First-principles data

Formula & Space group & System & Functional & Remark & Surface formation energy [J m-2] \\
\hline
Sc4Ir3 & R-3m & (0001) surface, 14.6 Å film & PET-OMat-S (machine-learned potential) & - & 0.97 \\
Cd2Mg2S3Te & R3m & (11-20) face, film thickness 4.2 Å & MACE-MPA-0 (machine-learned potential) & - & 0.25 \\
Ir5Mo & C2/m & (0 1 0) face, film thickness 3.8 Å & r2SCAN & - & 3.20 \\
PdSrTe & P-6m2 & (11-20) face, film thickness 6.9 Å & HSE06 & doubtful: it includes the strain energy of another functional's geometry & 0.67 \\